Calculated properties

r2SCAN on HSE06 geometries predicts that indium-site iridium in bixbyite In$_{2}$O$_{3}$ (charge +1, spin 1/2, on the In site with 6 O at a mean 2.18 Å, about Ci symmetry, nucleus: In with 6 O at 2.11 to 2.29 Å, 3.35 Å from the atom with the most spin, mean of 2 alike) (remark: the isotropic part lacks core polarization) has an isotropic hyperfine coupling constant a$_{iso}$ for ¹¹⁵In of 177 MHz and a b(¹¹⁵In) (A∥ = a + 2b) of 7.43 MHz.